compound  space group  theory  polycrystalline shear modulus in the Voigt-Reuss-Hill approximation [GPa]  polycrystalline Young's modulus (Hill) [GPa]  maximum phonon frequency at Γ (simulation cell) [1/cm]  νH  polycrystalline P-wave velocity [km s⁻¹]  aggregate shear-wave velocity VS [km s⁻¹]
monoclinic K4AuCuP2  C2/m, monoclinic  PBEsol  12.65  32.64  339.8  0.290  3.356  1.825